When CCHCH(C)O adsorbed on Ru(0001) is calculated with r²SCAN+rVV10//rev-vdW-DF2 (remark: the same calculation in rev-vdW-DF2 missed its lab check), the E_f [CH4(g)/H2O(g)/H2(g) reference] is 4.91 eV.
We ran transition-state theory on r²SCAN+rVV10 on a Ti adatom on Cu(110) (remark: this method missed its lab check on barriers; the adatom is metastable, as it's lower once it enters or rearranges the surface) and found that its surface-diffusion hop rate per path, second-lowest-barrier direction, 25 °C is 2.4e-13 s⁻¹, its surface-diffusion hop rate per path, second-lowest-barrier direction, 100 °C is 2.9e-08 s⁻¹, its surface-diffusion hop rate per path, second-lowest-barrier direction, 250 °C is 0.018 s⁻¹ and its surface-diffusion hop rate per path, second-lowest-barrier direction, 400 °C is 30 s⁻¹.